bixbyite In2O3 in Ia-3, N_{O}, charge +3, spin 1, about C1 symmetry, nucleus: In with 5 O at 2.09 to 2.19 Å, 2.62 Å from the atom with the most spin / r2SCAN on HSE06 geometries (remark: the isotropic part lacks core polarization) / isotropic hyperfine coupling constant a_iso for ¹¹⁵In -38.8 MHz / ¹¹⁵In dipolar hyperfine coupling T (A∥ = A_iso + 2T) 3.87 MHz
InGaZnO4 in P2/m, nearest-neighbor W_{In}–V_{In} pair, Ga and Zn ordered in rows, charge +1, spin 1/2, on the In site with 6 O at a mean 2.19 Å and the In site with 6 O at a mean 2.19 Å, about C1 symmetry, nucleus: In with 6 O at 2.14 to 2.22 Å, 5.06 Å from the atom with the most spin / PBEsol on HSE06 geometries (remark: the isotropic part lacks core polarization) / isotropic hyperfine coupling constant a_iso for ¹¹⁵In -5.20 MHz / ¹¹⁵In dipolar hyperfine coupling T (A∥ = A_iso + 2T) 0.27 MHz